According to rev-vdW-DF2, the band of the symmetric C-H stretch of CH3 bonded to C (one mode per cell) at the reacting site after the step O-H* + Si(nPr)Cl3 → O-Si(nPr)Cl2* + HCl on a-SiO2 (4.1 OH/nm²) (cell area 1.5 nm²) (remark: one small patch, and a learned potential made the glass; the product may have lower forms) has a mean internuclear distance r of the bonds taking part in the stretch of 1.102 Å.

At the ωB97M-V/SMD//B3LYP-D4 level, the second intermediate in the cleavage of the Si–O bond of the SiO2 cluster model Si(OSiH3)(OH)2-OH by HF2⁻ in aqueous solution (3 further explicit waters, etchant at 1 mol/L, associative path; at this point: adduct) shows a Wiberg bond order (WBO) of the silicon–oxygen bond to the leaving group of 0.46, an IAO charge on the central Si atom of 1.92 e, an IAO atomic charge on the departing O atom of -0.76 e and a WBI(Si–F, new bond) of 0.48.

At the GGA-PBEsol level, rutile TiO2 with 1 Ti replaced by Al and 1 by Ta in a supercell of 8 formula units ((110) film, biaxial strain ε = +2%, minimum-energy configuration among those sampled, P1) (remark: not checked against measurements; for one orientation of the dopants) shows an ω_min of the optical phonons at Γ (24-atom cell, nonanalytic term excluded) of 42 cm-1 and a maximum optical phonon frequency at Γ (24-atom cell, LO–TO splitting neglected) of 822 cm-1.

At the r2SCAN+rVV10 level, the reaction Ru(tmm)(CO)3 → Ru(tmm)(CO)2* + CO (Ru(tmm)(CO)3 = tricarbonyl(trimethylenemethane)ruthenium) at a full inhibitor layer of trimethoxy(propyl)silane (bound by Si(nPr)(OMe)3 + H* → SiC5H13O2* + CH4O; 2.0 per nm²), less one molecule per cell, on amorphous WO3 with 4.1 OH/nm² (model of the native oxide on W) (1.46 nm² supercell) (remark: not checked against measurements; from a constrained structure, not a true saddle; one patch of a glass that a learned potential made) shows a transition-state energy referenced to the reactants at infinite separation of 1.36 eV, a reaction barrier from the adsorbed state of 2.19 eV and a ΔETS = ETS(with inhibitor) − ETS(without inhibitor), best site on each surface of 0.43 eV.

According to rev-vdW-DF2, Zn(ads) on Co(0001) (remark: this method missed its lab check) has an adsorbate binding energy (negative = attractive) of -1.39 eV and an E_form relative to bulk Zn of -0.29 eV.

According to rev-vdW-DF2, an ordered monolayer of the alkyne C6H10 (R-C≡CH → RCC* + ½ H2, R = butyl) on bare W(110) substrate (4.72 × 10¹⁴ molecules/cm², 1 per cell) (remark: this kind of calculation missed its lab check) has a height of the monolayer's topmost atom above that of the uncoated surface, excluding hydrogen atoms of 6.0 Å.

At the r2SCAN+SOC + Boltzmann transport level, tungsten aluminium boride MAB phase (remark: the same calculation in r2SCAN missed its lab check) shows an electrical resistivity due to phonon scattering at 373 K, current along a of 18.5 μΩ·cm, a b-axis phonon-limited resistivity at 373 K of 90.1 μΩ·cm, a ρc(373 K), phonon-limited of 32.4 μΩ·cm and a phonon-limited electrical resistivity at 373 K, averaged over directions of 31.3 μΩ·cm.

At the ωB97X-D3(BJ) level, gaseous AlMe(OH)2⁻ (doublet, anion of: dihydroxo(methyl)aluminium) (remark: the ion is at best metastable) shows a lowest spin population of any hydroxido ligand from Hirshfeld analysis of 0.05 and a highest Hirshfeld fragment spin population among the hydroxido ligands of 0.09.

At the ωB97M-V//ωB97X-D3(BJ) level, IF2⁺ formation from gas-phase IF3 (e⁻ + IF3 → IF2⁺ + F + 2e⁻) (remark: not checked against measurements) shows an Eth (thermochemical, 0 K) of 12.83 eV.

According to r²SCAN, an O atom (bonded to 1 Ga and 2 Zn; to 2 Ga and 2 Zn without the defect; 2.70 Å from the defect) at an O vacancy holding two H (charge 0; as two H on metals; the missing O was bonded to 2 Ga and 1 Zn; nearest metals Ga at 1.8 Å, Zn at 2.0 Å, Zn at 2.5 Å, Zn at 2.6 Å and Zn at 3.5 Å) in amorphous Ga-Zn oxide (Ga:Zn = 1:2) (remark: such values missed their lab check; a learned potential made the glass; includes a lasting rearrangement of the glass; the sign means little, as η is near 1) has a NQCC C_Q for ¹⁷O of 4.31 MHz and a quadrupole asymmetry parameter η of 0.95.

According to LAK on r2SCAN geometries, an O atom (bonded to 1 Ga and 2 Zn at 1.81 to 2.02 Å) in a-InGaZnO4 obtained at a quenching rate of 270 K ps⁻¹ (defect-free, melt-quenched sample 5) (remark: such values missed their lab check; a learned potential made the glass) has a NQCC C_Q for ¹⁷O of 4.03 MHz.

According to r2SCAN with semicore states, a Ga atom (bonded to 5 O at 1.85 to 2.31 Å) in amorphous phase of In-Ga-Zn-O with 4:2:3 cation stoichiometry (defect-free, melt-quenched sample 6) (remark: such values missed their lab check; a learned potential made the glass) has a quadrupole interaction constant C_Q of the ⁷¹Ga nucleus of 18.5 MHz.

At the DD-PBE0 on HSE06 geometries level, a defect pair of C-site O and C-site B (O_C–B_C) in 4H-carborundum (4H polytype, charge 0, spin 1/2, on the hexagonal site of C and the quasi-cubic site of C, about Cs symmetry, nucleus: Si with 4 C at 1.88 to 1.89 Å, 2.91 Å from the atom with the most spin) (remark: the isotropic part lacks core polarization) shows a ²⁹Si isotropic hf coupling (Axx + Ayy + Azz)/3 of -20.8 MHz and an anisotropic HF interaction constant b for ²⁹Si (defined by A∥ = a + 2b) of -2.12 MHz.

At the r2SCAN+rVV10 level, the reaction aniline → NHPh* + H* (by N-H scission) on bare amorphous Al2O3 (1.11 nm² cell) (remark: one patch of a glass that a learned potential made) shows a Bader charge of the reacting O atom at the transition state of -1.57 e, a Bader charge of the reacting Al atom at the transition state of 2.56 e, a Bader charge of the reacting N atom at the transition state of -1.43 e and a Bader charge of the reacting H atom at the transition state of 0.54 e.

According to r2SCAN+rVV10, EtOH adsorbed on Ru(0001), with a quarter layer of O in hcp hollows (2×2) (adsorbed as the whole molecule, 0.99 per square nanometre) (remark: not checked against measurements) has an electronic adsorption energy ΔE_ads, exothermic negative of -1.23 eV.

According to r2SCAN+rVV10, gallium and tantalum co-doped HfO2, antipolar orthorhombic phase (Pbca), at 12.5% and 12.5% of cation sites, respectively (fully relaxed Hf24Ga4Ta4O64 supercell, one special quasi-random structure) has a Q_Bader(Ga), mean of 2.02 e, a Q_Bader(Hf), mean of 2.73 e, a Q_Bader(Ta), mean of 3.04 e and a Q_Bader(O), mean of -1.34 e.

According to rev-vdW-DF2//r2SCAN+rVV10, initially bare amorphous HfO2, after replacing 2.5 O per nm² by 2 F each (1.20 nm² cell) (remark: a rebuilt layer, which a real surface needn't reach; one patch of a glass that a learned potential made) has a surface-modification-induced change in vacuum level relative to the electrostatic potential at the slab center of 0.16 eV.

At the r2SCAN+rVV10 level, rutile TiO2 with 1 Ti replaced by Mg and 2 by Ta in a supercell of 8 formula units (Imm2 symmetry, lowest in energy of the configurations tested, relaxed at zero stress, axes as in ideal rutile (a ≤ b)) (remark: not checked against measurements; functionals disagree on how polar it is; undoped rutile TiO2 comes out much too soft; includes local shifts around the defects) shows an average polar displacement of Ti along a of 0.026 Å, a mean Ti polar displacement along the b axis of 0.026 Å and a mean Ti polar displacement ⟨uc⟩ of 0.000 Å.

According to r²SCAN, Ag (Fm-3m) (in shear on (111) along [11-2], other stresses relaxed) has a volumetric strain at a shear strain of 1.4% of 0.0 %, a volumetric strain at a shear strain of 3.5% of 0.0 %, a volumetric strain at a shear strain of 7% of 0.1 %, a volumetric strain at a shear strain of 10.5% of 0.2 %, a volumetric strain at a shear strain of 12.2% of 0.3 % and a volumetric strain at a shear strain of 14% of 0.4 %.

At the RPBE on rescaled r2SCAN geometries level, interstitial F diffusion in hexagonal tantalum(III) nitride (P-6m2) (remark: not checked against measurements; a lower path may have been missed) shows a classical energy barrier to three-dimensional migration (no ZPE) of 4.31 eV and a ZPE-corrected 3D migration barrier (ZPE from r2SCAN) of 4.27 eV.

At the r2SCAN+rVV10 level, one H2 molecule in amorphous GeS2 (at one cell's lowest site, centred 3.36 Å from the nearest atom of the undisturbed glass, closest contact H to S 3.13 Å, at rest) (remark: a learned potential made the glass) shows a net AIM charge on the molecule of -0.01 e, an internuclear distance of the molecule's bond of 0.746 Å, a maximum displacement d_max of any glass atom of 0.05 Å and an E_strain (glass) of 0.00 eV.

According to rev-vdW-DF2, an ordered monolayer of the phosphonic acid C10H6F17O3P (R-PO(OH)2 → RPO3H* + ½ H2, R = 1H,1H,2H,2H-perfluorodecyl) on bare Ta(110) substrate (3.72 × 10¹⁴ molecules/cm², 2 per cell) (remark: this kind of calculation missed its lab check; such tilts were far too large) has a tail tilt ⟨θ⟩ from the surface normal of 21.5 deg.

According to RPBE on rescaled r2SCAN geometries, the Al-O pair (Al on Ir's site and O off-centre on a vacant Ir site) in Ir (Fm-3m) (108-site supercell, 4.85 Å apart, on lattice sites 4.72 Å apart, sharing no host neighbours, O beside 3 Ir) (remark: the same calculation in r2SCAN missed its lab check on indium's pairs in Cu and Ag; may include binding to the vacancy beside O) has a binding energy Eb (positive values indicate an attractive interaction) of -0.017 eV.

According to BEEF-vdW on rev-vdW-DF2 geometries, an ordered monolayer of the carboxylic acid C13H10O2 (R-COOH → RCOO* + ½ H2, R = biphenyl-4-yl) on bare Mo(110) substrate (4.09 × 10¹⁴ molecules/cm², 2 per cell) (remark: not checked against measurements; a carboxylate has bent over, and binds through its carbon too) has an average reaction energy per adsorbate (uncoated surface and gas as reference, negative = favourable) of -2.13 eV.